Cu₃Au₅ in I4mm, under an applied pressure of 2 GPa by DFT (PBEsol) -> DOS near EF (about ±0.2 eV) 0.274 states/eV per atom
half-Heusler TiPtGe in F-43m, +1.5% uniaxial strain along [110], other dimensions held by DFT (r2SCAN) (remark: doubtful) -> conduction-band effective mass 0.58 m0
InCdCrBr6 in P312 by DFT (PBEsol) -> maximum local spin moment 2.893 μB, MAE per atom (> 0 for easy axis) -0.003 meV/atom, volumetric magnetocrystalline anisotropy Kmc (positive for easy axis, negative for easy plane) -0.016 MJ/m³, orbital moment m_orb of the most strongly magnetic element 0.018 μB
RuCoAg2Al6 in P3m1, on the lattice of RuCoCu2Al6 by HSE12 -> DOS near EF (about ±0.2 eV) 0.233 states/eV per atom
AlPd₂Hf in P6₃/mmc by PET-OMAD-S (machine-learned potential) (remark: without LO-TO splitting) -> highest Γ-point phonon frequency 319 cm-1
CoTi₃Hf₃SeS in P6̄, -0.8% equibiaxial strain in (0001) by DFT (r2SCAN) -> computed electronic band gap 0.0 eV
CuAg₃Se₂ in R32, -1.5% equibiaxial strain in (112̄0) by BEEF-vdW -> DOS near EF (about ±0.2 eV) 0.065 states/eV per atom, elastic strain energy 2.387 meV/atom, avg. in-plane stress (+ = tension) -1.113 GPa
C₄Cl₃CoO₄Pb in R3 by rVV10 -> computed electronic band gap 1.5 eV